r2SCAN run on monoclinic ZrO2 (P21/c, #14), Li substituting for Zr (Li_Zr), net charge -1 e (remark: such values missed their lab check) finished: initial-state O 1s binding-energy shift from the perfect crystal (mean over 2 atoms 2.0 Å from the defect's centre) = -0.71 eV, initial-state O 1s binding-energy shift from the perfect crystal (one atom 2.1 Å from the defect's centre) = 1.44 eV, initial-state O 1s binding-energy shift from the perfect crystal (one atom 2.2 Å from the defect's centre) = -0.56 eV, initial-state O 1s binding-energy shift from the perfect crystal (one atom 2.3 Å from the defect's centre) = 1.86 eV, initial-state O 1s binding-energy shift from the perfect crystal (one atom 2.6 Å from the defect's centre, the lower in value of 2 sorts there) = -0.67 eV, initial-state O 1s binding-energy shift from the perfect crystal (one atom 2.6 Å from the defect's centre, the higher in value of 2 sorts there) = -0.50 eV
r2SCAN run on hafnon (HfSiO4), Y substituting for Hf next to an O-site vacancy (Y_Hf–V_O), net charge -1 e (remark: such values missed their lab check) finished: initial-state O 1s binding-energy shift from the perfect crystal (one atom 2.2 Å from the defect's centre) = -0.38 eV, initial-state Si 2p binding-energy shift from the perfect crystal (one atom 2.3 Å from the defect's centre) = -0.97 eV, initial-state O 1s binding-energy shift from the perfect crystal (mean over 2 atoms 2.4 Å from the defect's centre) = -0.55 eV, initial-state O 1s binding-energy shift from the perfect crystal (mean over 2 atoms 2.5 Å from the defect's centre) = -0.70 eV, initial-state Si 2p binding-energy shift from the perfect crystal (one atom 3.0 Å from the defect's centre) = -0.44 eV, initial-state O 1s binding-energy shift from the perfect crystal (one atom 3.2 Å from the defect's centre, the lower in value of 2 sorts there) = -0.71 eV